Simulation summary

With MACE-MPA-0 (machine-learned potential), we obtain for LaBiFe2O6 in R32 (remark: doubtful: the cell and its end members may not have kept one structure) a formation energy referenced to the R-3c phases of LaFeO3 and BiFeO3 of 16.50 meV per atom.